amorphous InGaZnO4 (a-InGaZnO4), In atom (bonded to 6 O; 3.82 Å from the defect) at an O vacancy (charge 0; the missing O was bonded to 1 In and 2 Ga; nearest metals Ga at 1.6 Å, Ga at 1.8 Å, In at 2.3 Å, Zn at 2.9 Å and Zn at 3.0 Å) by DFT (r2SCAN) (remark: not checked against measurements; a learned potential made the glass; with the core hole its sign may differ) → In 1s binding energy shift without final-state effects, relative to the In average in the defect-free film -0.11 eV, initial-state ΔBE(In 1s) vs. the same atom without the defect 0.47 eV